Simulation summary

I migration by the interstitial mechanism in RhAl (Pm-3m) (under 1 bar of I2, as if the solution stayed dilute and no compound formed) was studied in r²SCAN+rVV10 + harmonic transition-state theory on rescaled r²SCAN geometries and vibrations (remark: not checked against measurements; the small cell strains the interstitial, raising its energy; the small cell strains the saddle, raising its energy), where its log10 of the permeability in atoms/(m s) (100 °C) equals -161.8, its log10 of the permeability in atoms/(m s) (400 °C) equals -82.0 and its log10 of the permeability in atoms/(m s) (800 °C) equals -45.0.